compound & functional & work of interfacial separation [J m⁻²] & minimum distance across the interface d$_{min}$ [Å] & interfacial dipole energy [eV] \\
\hline
PrNbO$_4$(010) grown on Si(110), lattice match 2 & r2SCAN+rVV10 & 0.973 & 1.73 & -1.34 \\